{"formula": "AlN", "sg": "P63mc", "case": "recoiling N atom, wurtzite structure, bonded to 4 Al, 192-atom cell at 0 K, kicked about 3° off the line of one of its bonds, towards that neighbour, 3° from pointing at a bonded neighbour, 71° from the c axis, on a line that passes 0.1 Å from the Al atom 1.9 Å ahead, one trajectory after a recoil of 39.1 eV", "xc": "r2SCAN molecular dynamics", "number of vacant Al sites left": 1, "number of vacant N sites left": 0.00, "number of atoms left out of place (interstitial, shifted or on another element's site)": 2, "number of atoms that took a like atom's site": 0.00, "final distance of the struck atom from its site [Å]": 0.2}
{"formula": "aluminum oxide (Al₂O₃)", "case": "Al PKA, corundum structure, PKA coordinated by 6 O, 190-atom supercell, T = 0 K, recoil direction about 3° from [11-20] and 29° from the direction to a bonded neighbor, impact parameter 0.2 Å with the Al atom 4.8 Å ahead, single trajectory at a PKA energy of 42.8 eV", "xc": "r2SCAN molecular dynamics", "number of vacant Al sites left": 1, "number of vacant O sites left": 0.00, "number of atoms left out of place (interstitial, shifted or on another element's site)": 1, "number of atoms that took a like atom's site": 0.00, "final distance of the struck atom from its site [Å]": 2.6}